DFT results

When the (001) surface of La3Al2Sn2 (Immm) is calculated with r²SCAN, the surface energy per unit area is 0.61 J m⁻².

When a (111)-oriented surface of cubic Mo$_{3}$Re$_{2}$C (P4$_{1}$32) is calculated with r²SCAN, the surface energy per unit area is 3.14 J m⁻².

When a (114)-oriented surface of tetragonal Pd$_{5}$Au$_{2}$Ga (I4/mmm) is calculated with r²SCAN, the surface energy per unit area is 1.29 J m⁻².

We ran r²SCAN on the (01-12) surface of Ta3MnFe8 (P3m1) and found that its surface energy per unit area is 2.80 J m⁻².

When a (010)-oriented surface of orthorhombic BaO$_{3}$ (Aea2) is calculated with r²SCAN, the surface energy per unit area is 0.41 J m⁻².

We ran r2SCAN+rVV10 on a (310)-oriented surface of cubic MgIn$_{2}$S$_{4}$ (Fd$\bar{3}$m) and found that its surface energy per unit area is 0.72 J m⁻².

We ran r²SCAN on the (015) surface of V5AlC2 (Immm) and found that its surface energy per unit area is 2.74 J m⁻².

When the (001) surface of Mg7Pd2Ga2 (C2/m) is calculated with r²SCAN, the surface energy per unit area is 1.00 J m⁻².